Simulation summary

Calculations on ZrNiP$_{2}$(100) (P4/nmm, No. 129) (ZrNiP$_{2}$-terminated, with ZrNiP$_{2}$ beneath) with DFT-r2SCAN yield a Zr surface-atom displacement along the outward normal, referenced to the slab center of -0.27 angstrom, a Ni surface-atom displacement along the outward normal, referenced to the slab center of -0.11 angstrom and a P surface-atom displacement along the outward normal, referenced to the slab center of 0.08 angstrom.
Calculations on YAlGe(010) (Cmcm, No. 63) (Y-terminated, with Ge beneath) with DFT-r2SCAN yield an average surface stress (f$_{xx}$ + f$_{yy}$)/2 (positive in tension) of 0.8 N/m.
With DFT-HSE06, we obtain for H migration by the interstitial mechanism in WSe2 (bulk 2H, charge +1) (remark: this method missed its lab check) a migration barrier in the (0 0 1) plane of 1.05 eV.
Calculations on a random alloy of Mo0.5Ni1.5B (I4/mcm) with DFT-r2SCAN yield a V/N of 9.6 Å3/atom.